DFT-r2SCAN predicts that a (101)-oriented surface of scheelite-type YVO$_{4}$ (outermost layer Y, subsurface O) has a specific surface energy of 1.10 J m-2. DFT-r2SCAN predicts that a (101)-oriented surface of CaRu$_{2}$As$_{2}$ [#139] (outermost layer a half-occupied layer of Ca, subsurface Ru) has a specific surface energy of 1.60 J m-2. DFT-r2SCAN gives a (20$\bar{1}$)-oriented surface of Nb$_{2}$VSe$_{4}$ [#12] (outermost layer Se, subsurface Se and Nb) a specific surface energy of 0.33 J m-2. r2SCAN+U predicts that a (10$\bar{1}$)-oriented surface of NiP$_{4}$O$_{11}$ [#14] (outermost layer a half-occupied layer of O, subsurface a half-occupied layer of O, PO, P, PO, a half-occupied layer of O, 2 O, a half-occupied layer of O, 2 O, O, P, Ni, Ni, P, O, 2 O, 2 O, 2 O, 2 O, PO, P, PO, PO, P, PO, 2 O, 2 O, 2 O and 2 O) has a specific surface energy of 0.82 J m-2. DFT-r2SCAN gives the (-113) surface of Ba4ZrN4 [P-1] (ending in BaN over Ba2ZrN2, BaN and BaN) a specific surface energy of 0.70 J m-2. DFT-r2SCAN gives a (111)-oriented surface of double perovskite Ba$_{2}$MgTeO$_{6}$ (outermost layer a half-occupied layer of Mg, subsurface BaO$_{3}$) a specific surface energy of 1.20 J m-2. DFT-r2SCAN predicts that a (100)-oriented surface of rutile MgF$_{2}$ [#136] (outermost layer F, subsurface Mg) has a specific surface energy of 0.88 J m-2. DFT-r2SCAN predicts that a (100)-oriented surface of CaMg$_{2}$Rh [#62] (outermost layer Ca, subsurface Rh) has a specific surface energy of 1.13 J m-2. DFT-r2SCAN predicts that a (001)-oriented surface of chalcopyrite CdGeP$_{2}$ [#122] (outermost layer a half-occupied layer of P, subsurface CdGe) has a specific surface energy of 0.83 J m-2. DFT-r2SCAN predicts that a (101)-oriented surface of YRu$_{2}$Si$_{2}$ [#139] (outermost layer Si, subsurface Ru) has a specific surface energy of 2.33 J m-2. DFT-r2SCAN gives a (001)-oriented surface of Rh$_{2}$TiAl [#139] (outermost layer a half-occupied layer of TiAl, subsurface 2 Rh) a specific surface energy of 2.63 J m-2. DFT-r2SCAN gives a (101)-oriented surface of MgTa$_{2}$O$_{6}$ [#136] (outermost layer a half-occupied layer of Mg, subsurface O) a specific surface energy of 1.40 J m-2.